Calculated properties

crystal & symmetry & functional & energy of mixing from InBAl2Sb4 and InBAl2P4 in the Pmm2 structure [meV/atom] \\
\hline
orthorhombic InBAl$_{2}$Sb$_{3}$P & Amm2, #38 & PBEsol & 40.52 \\